We ran PET-MAD-S 1.6 (machine-learned potential) on a (1 0 0) slab of RbLiSe (P4/nmm) (6.8 Å film) and found that its specific surface energy is 0.41 J m⁻².

When a (101̄0) slab of HfRhGe (P6̄2m) (17.0 Å film) is calculated with HSE06 (remark: doubtful: it includes the strain energy of another functional's geometry), the specific surface energy is 2.45 J m⁻².

When a (112̄0) slab of CaHgBr₂ (R3̄m) (14.5 Å film) is calculated with PET-OMat-S (machine-learned potential), the specific surface energy is 0.18 J m⁻².

We ran r2SCAN-L on a (1 0 0) slab of SrAu₅Zn (I4̄m2) (7.1 Å film) (remark: doubtful: it includes the strain energy of another functional's geometry) and found that its specific surface energy is 0.75 J m⁻².

When the (010) surface of Ag2SnSe2Te (Cmc21) (11.3 Å film) is calculated with LDA (remark: doubtful: it includes the strain energy of another functional's geometry), the specific surface energy is 0.30 J m⁻².

When a (1 0 0) slab of Y₂Cu₂Ga (Immm) (8.2 Å film) is calculated with r2SCAN, the specific surface energy is 1.34 J m⁻².

When a (0001) slab of Ba₃RuN₃ (P6₃/m) (10.9 Å film) is calculated with LDA (remark: doubtful: it includes the strain energy of another functional's geometry), the specific surface energy is 0.75 J m⁻².

When the (010) surface of BaMg5Pt2 (Immm) (8.2 Å film) is calculated with HSE06 (remark: doubtful: it includes the strain energy of another functional's geometry), the specific surface energy is 0.72 J m⁻².

When a (112̄0) slab of Ga₃AlP₂Sb₂ (R3m) (10.2 Å film) is calculated with SevenNet-0 (machine-learned potential), the specific surface energy is 0.41 J m⁻².

When the (100) surface of NaMgSb (P4/nmm) (11.5 Å film) is calculated with PBEsol, the specific surface energy is 0.54 J m⁻².

When a (0 0 1) slab of Ti₃W (Cmcm) (4.4 Å film) is calculated with r2SCAN+SOC, the specific surface energy is 2.07 J m⁻².

We ran PBEsol on a (1 1 0) slab of DyCd (Pm3̄m) (10.5 Å film) and found that its specific surface energy is 0.77 J m⁻².

When a (101̄0) slab of NbMo₂ (P3̄m1) (3.9 Å film) is calculated with PET-MAD-S 1.6 (machine-learned potential), the specific surface energy is 2.84 J m⁻².

When the (100) surface of ZrVSe4 (P21) (11.1 Å film) is calculated with HSEsol (remark: doubtful: it includes the strain energy of another functional's geometry), the specific surface energy is 0.16 J m⁻².

When a (0 0 1) slab of Mg₅Pt₆Al (Immm) (18.7 Å film) is calculated with r2SCAN+SOC (remark: doubtful: it includes the strain energy of another functional's geometry), the specific surface energy is 1.57 J m⁻².

We ran PBEsol on the (101) surface of La5Ag4Al (P4/mmm) (11.0 Å film) and found that its specific surface energy is 1.12 J m⁻².

We ran HSE06 on the (100) surface of RuCoNi (C2/m) (5.2 Å film) (remark: doubtful: it includes the strain energy of another functional's geometry) and found that its specific surface energy is 1.86 J m⁻².

We ran r2SCAN on a (1 0 1) slab of HfCuGe₂ (P4/nmm) (10.4 Å film) and found that its specific surface energy is 1.68 J m⁻².

We ran r2SCAN on the (010) surface of Cs4RuO4 (C2/m) (13.2 Å film) and found that its specific surface energy is 0.45 J m⁻².

When a (1 1 0) slab of Ti₂CrIr (Fm3̄m) (4.3 Å film) is calculated with r2SCAN, the specific surface energy is 2.11 J m⁻².

We ran r2SCAN+SOC on a (101̄0) slab of ScPdP (P6̄2m) (5.7 Å film) (remark: doubtful: it includes the strain energy of another functional's geometry) and found that its specific surface energy is 1.77 J m⁻².

When the (10-10) surface of LaRuZn (P-62m) (12.0 Å film) is calculated with PBEsol, the specific surface energy is 1.23 J m⁻².

When the (010) surface of Sn3GeSe4 (P2/c) (16.6 Å film) is calculated with HSE06 (remark: doubtful: it includes the strain energy of another functional's geometry), the specific surface energy is 0.06 J m⁻².

We ran HSE06 on a (0 1 0) slab of In₃Al₂NP₄ (Cm) (7.8 Å film) and found that its specific surface energy is 0.77 J m⁻².

When a (101̄0) slab of TiNi₂ (P6₃/mmc) (4.1 Å film) is calculated with PBEsol, the specific surface energy is 2.40 J m⁻².

When a (1 1 0) slab of TaWCr₂ (Fm3̄m) (8.6 Å film) is calculated with r2SCAN+rVV10, the specific surface energy is 3.63 J m⁻².

When a (1 1 0) slab of RbCl₂F (P4/mmm) (14.0 Å film) is calculated with WC, the specific surface energy is 0.11 J m⁻².

When the (11-20) surface of Mg2CdZnO4 (P3m1) (6.7 Å film) is calculated with LDA (remark: doubtful: it includes the strain energy of another functional's geometry), the specific surface energy is 1.25 J m⁻².

We ran r2SCAN on a (112̄0) slab of SrAg₂Zn (R3m) (4.5 Å film) and found that its specific surface energy is 0.73 J m⁻².

We ran WC on the (110) surface of PdAgZnIn (F-43m) (9.0 Å film) (remark: doubtful: it includes the strain energy of another functional's geometry) and found that its specific surface energy is 0.93 J m⁻².

We ran HSE06 on a (1 1 0) slab of Ca₃Mg₄Sc (P4/mmm) (10.7 Å film) (remark: doubtful: it includes the strain energy of another functional's geometry) and found that its specific surface energy is 0.69 J m⁻².

We ran HSE06 on a (1 0 0) slab of CaAg₂Ga₂ (P4/nmm) (8.6 Å film) (remark: doubtful: it includes the strain energy of another functional's geometry) and found that its specific surface energy is 0.85 J m⁻².